{"formula": "chalcopyrite CuAlSe2", "sg": "I-42d", "xc": "DD-RSH-CAM with spin-orbit coupling", "theoretical excess of the least direct gap over the band gap by DD-RSH-CAM [eV]": 0.00}
{"formula": "Sr3Al2As4", "sg": "Pnma", "xc": "HSEsol", "volume [Å³/atom]": 25.8}
{"formula": "ZnGeAsP", "sg": "I212121", "xc": "hybrid DFT (HSE06)", "theoretical least direct gap [eV]": 1.63, "density [g/cm³]": 4.73, "energy above competing phases [meV/atom]": 7}
{"formula": "niobium nitride Nb5N6", "sg": "No. 193", "case": "(11-21) surface plane", "xc": "DFT (r2SCAN)", "surface energy [J/m2]": 2.27}
{"formula": "La3TiO", "sg": "Pm-3m", "case": "(111) surface", "xc": "DFT-PBEsol", "surface energy [J/m2]": 1.07}
{"formula": "Ba6ZrO8", "sg": "Fm-3m", "xc": "DFT (r2SCAN)", "lattice thermal conductivity along a at 300 K by the Boltzmann equation in r2SCAN [W/(m K)]": 1.80, "lattice thermal conductivity along b at 300 K by the Boltzmann equation in r2SCAN [W/(m K)]": 1.80, "lattice thermal conductivity along c at 300 K by the Boltzmann equation in r2SCAN [W/(m K)]": 1.80, "free path beyond which half of the heat is carried at 300 K by the Boltzmann equation in r2SCAN [nm]": 9.1, "mean lattice thermal conductivity with one isotope of each element at 300 K by the Boltzmann equation in r2SCAN [W/(m K)]": 1.81, "share of the heat-carrying phonons' scattering that is by four-phonon collisions at 300 K by the Boltzmann equation in r2SCAN [%]": 12.6}
{"formula": "zirconium copper silicide ZrCuSi2", "sg": "No. 129", "xc": "DFT (r2SCAN)", "density [g/cm³]": 5.66, "energy above competing phases [meV/atom]": 23, "cohesive energy [eV/atom]": 5.27, "states at Fermi level [per eV per atom]": 0.36}
{"formula": "magnesium boride Mg2B", "sg": "No. 164", "xc": "DFT-PBEsol", "volume [Å³/atom]": 15.8}
{"formula": "zinc tin niobium oxide ZnSn3Nb2O9", "sg": "No. 8", "xc": "HSE06, on the structure from r2SCAN", "electronic permittivity in HSE06": 5.17}
{"formula": "Sc2GeSe", "sg": "R-3m", "xc": "Boltzmann equation in r2SCAN", "remark": "without scattering by electrons; metallic, and in good metals electrons carry most of the heat; the lattice part leaves out scattering by electrons, so may be too high", "electronic thermal conductivity by Wiedemann Franz at 300 K (r2SCAN) [W/(m K)]": 29.00, "ratio of the best direction's lattice thermal conductivity to the worst's at 300 K by the Boltzmann equation in r2SCAN": 1.08, "lattice thermal conductivity in its worst direction at 300 K by the Boltzmann equation in r2SCAN [W/(m K)]": 13.90, "mean lattice thermal conductivity in r2SCAN at 300 K [W/(m K)]": 14.6}
{"formula": "barium calcium molybdenum oxide Ba2CaMoO6", "sg": "No. 225", "xc": "hybrid DFT (HSE06)", "theoretical band gap [eV]": 3.46}
{"formula": "cubic double perovskite Ba2ZnWO6", "case": "temperature: 300, mass of: W, mass: 92.9", "xc": "Boltzmann equation in r2SCAN, with W's mass set to 92.9", "mean lattice thermal conductivity at 300 K by the Boltzmann equation in r2SCAN, with one element's mass changed [W/(m K)]": 4.31, "lattice thermal conductivity in its best direction at 300 K by the Boltzmann equation in r2SCAN, with one element's mass changed [W/(m K)]": 4.31, "lattice thermal conductivity in its worst direction at 300 K by the Boltzmann equation in r2SCAN, with one element's mass changed [W/(m K)]": 4.31, "ratio of the best direction's lattice thermal conductivity to the worst's at 300 K by the Boltzmann equation in r2SCAN, with one element's mass changed": 1.00, "mean lattice thermal conductivity with one isotope of each element at 300 K by the Boltzmann equation in r2SCAN, with one element's mass changed [W/(m K)]": 4.35, "mean width of the phonons, as a share of their frequency, at 300 K by the Boltzmann equation in r2SCAN, with one element's mass changed [%]": 2.34}